gallium nitride (GaN), native nitrogen interstitial neighboring a phosphorus dopant on a nitrogen site, charge 0, spin 1/2, about Cs symmetry, nucleus: Ga with 4 N at 1.91 to 1.96 Å, 4.7 Å from the atom with the most spin, mean of 2 alike / DD-PBE0 on HSE06 geometries / ⁶⁹Ga quadrupole coupling constant: 8.02 MHz / spin-up minus spin-down electron count in the atom's Voronoi cell: 0.004 electrons
beta-gallium(III) oxide, beryllium dopant on a gallium site neighboring a beryllium dopant on a gallium site, charge -1, spin 1/2, on the Ga site with 4 O at a mean 1.84 Å and the Ga site with 4 O at a mean 1.84 Å, about Cs symmetry, nucleus: Ga with 6 O at 1.92 to 2.21 Å, 4.41 Å from the atom with the most spin, mean of 2 alike / DD-PBE0 on HSE06 geometries / ⁶⁹Ga quadrupole coupling constant: 11.9 MHz / spin-up minus spin-down electron count in the atom's Voronoi cell: 0.000 electrons